{"compound": "BiSbTe3", "space_group": "P2/m, No. 10", "system": "Ge-on-Sb substitution (Ge(Sb)), alloy with an ordered atomic arrangement", "method": "r2SCAN+rVV10", "Bader charge on Ge for defect charge state q = -1 [e]": 0.43}